Computed values

Calculations on V3Cu3AlO8 [C2/m] with PBE+U yield a volume per atom of 13.8 A^3/atom.
Calculations on AuAg2Sn [Fm-3m] (on the lattice of LiAg2Sn) with PBEsol yield an average nearest-neighbor distance of 2.836 angstrom and an average Au-site bond length (8 nearest neighbors) of 2.836 angstrom.
Calculations on B1 TaC with r2SCAN (remark: without LO-TO splitting) yield a highest Γ-point phonon frequency of 542 1/cm.
Calculations on Ta2AsP [Imm2] (-1% biaxial strain in the (001) plane) with r2SCAN yield an electronic density of states near the Fermi level (within about 0.2 eV) of 0.121 states/eV per atom, an E_strain of 4.022 meV per atom and an average in-plane normal stress (+ tensile, − compressive) of -3.878 GPa.
With GW (G0W0@PBE), we obtain for PbTiO3 [Amm2] (+1.5% biaxial strain in the (001) plane) a calculated band gap of 3.99 eV.
Calculations on Rh with SevenNet-l3i5 (machine-learned potential) yield a bulk modulus B0 of 269 GPa. Experiment gives it a bulk modulus of 270.4 GPa (298 K, isothermal).
Calculations on NbPI [P-6m2] (+1.5% biaxial strain in the (0001) plane) with LDA yield an electronic density of states near the Fermi level (within about 0.2 eV) of 1.097 states/eV per atom.
With rev-vdW-DF2, we obtain for KLaRu2O6 [Amm2] (+3% biaxial strain in the (001) plane) a volume per atom of 12.8 A^3/atom.
With vdW-DF-cx, we obtain for PdGeO2 [R-3m] (-2.4% biaxial strain in the (0001) plane) an electronic density of states near the Fermi level (within about 0.2 eV) of 0.676 states/eV per atom and a Fermi velocity averaged over the Fermi surface of 2.206 10⁵ m/s.
With r2SCAN, we obtain for NaBr [Pm-3m] a formation energy of -1.74 eV atom⁻¹. In the lab, NaBr (Fm-3m) shows a formation enthalpy of -86.73 kcal/mol (291 K).
With PBEsol, we obtain for SnGePb6 [P-42m] a calculated band gap of 0.00 eV.
Calculations on Fe4Co3Ni [Cmmm] with MACE-MPA-0 (machine-learned potential) (remark: without LO-TO splitting) yield a highest Γ-point phonon frequency of 259 1/cm.